DFT (r2SCAN) gives t-phase ZrO2 (P42/nmc) with 6.25% Er (cation-site basis) and 1.56% compensating O vacancies (O-site basis) (lattice-matched to the polar phase's (111) plane under +2% biaxial strain, own minimum-energy orientation, cation disorder from a single Zr30Er2O63 SQS) (remark: the same calculation in r2SCAN+rVV10 missed its lab check; the tetragonal cell is distorted, and is tetragonal only on average) a total energy relative to the ferroelectric orthorhombic (Pca2_1) film of -6.7 meV per formula unit.